| compound | symmetry | theory | remark | D(E) averaged from about 0.2 eV below to about 0.2 eV above E_F [states/eV per atom] |
|---|---|---|---|---|
| Sr-Zn-Ga-Sn compound Sr₂Zn₃GaSn₄ | P4̄m2 | DFT (PBEsol) | doubtful | 0.261 |